Task: estimate the r2SCAN+rVV10 result for Tl4GeSiSe6 in P1, no. 1.
Answer: formation energy from the elements -0.49 eV atom⁻¹

Q: What does r2SCAN meta-GGA give for Ni12Sn3Si in P4/mmm?
A: The formation energy from the elements is -0.20 eV atom⁻¹.

Task: estimate the r2SCAN meta-GGA result for Nb10C7 in C2/m.
Answer: formation energy from the elements -0.61 eV atom⁻¹

Q: What does r2SCAN meta-GGA give for MnAu4Bi in P4/mmm, no. 123?
A: The formation energy from the elements is -0.08 eV atom⁻¹.

Q: What does r2SCAN+rVV10 give for Tl5At2F3 in C2/m, no. 12?
A: The formation energy from the elements is -1.33 eV atom⁻¹.

Task: estimate the r2SCAN meta-GGA result for CaMgZn10 in Pmmm.
Answer: formation energy from the elements -0.15 eV atom⁻¹

Task: estimate the r2SCAN meta-GGA result for YFe in Cmcm, no. 63.
Answer: formation energy from the elements 0.12 eV atom⁻¹

Task: estimate the r2SCAN+rVV10 result for K4Sm3TbTe8 in R-3m, no. 166.
Answer: formation energy from the elements -1.67 eV atom⁻¹

Q: What does r2SCAN+rVV10 give for LiHgUCl6 in P312, no. 149?
A: The formation energy from the elements is -1.74 eV atom⁻¹.

Q: What does r2SCAN+rVV10 give for K(H2)(SH) in Pmc21?
A: The formation energy from the elements is -0.51 eV atom⁻¹.

Q: What does r2SCAN meta-GGA give for K4RhO4 in C2/m, no. 12?
A: The formation energy from the elements is -1.33 eV atom⁻¹.

Task: estimate the r2SCAN meta-GGA result for Sc2Ag12Al7 in P-3, no. 147.
Answer: formation energy from the elements -0.14 eV atom⁻¹